Calculated properties

Q: What does r2SCAN+rVV10 give for the (0001) surface of ScInO3 (R-3) (18.9 Å film)?
A: The ionization potential is 6.43 eV.

Q: What does PBE give for the (11-20) surface of BeZnSe2 (P3m1) (7.7 Å film)?
A: The ionization potential is 5.92 eV.

Q: What does PBE give for a delafossite CuScO2(10-10) slab (R-3m, no. 166) (t_film = 5.5 Å)?
A: The ionization potential is 5.18 eV.

Q: What does HSE06 give for an Al2NP(11-20) slab (R3m, no. 160) (t_film = 5.2 Å)?
A: The ionization potential is 5.77 eV.